Calculated properties

* pristine β-Ga$_{2}$O$_{3}$(010), surface O atom (bonded to 4 Ga; 1.6 Å below the adsorbate-free surface's top heavy atom) beside reacted H2 (split into H (on Ga) and H (on O)), surface coverage 0.73 nm⁻²: r2SCAN+rVV10 (remark: the surface is metastable, as it has a lower form; other products may be lower) shortest O–Ga bond length 1.91 Å, d$_{max}$(O–Ga) 2.17 Å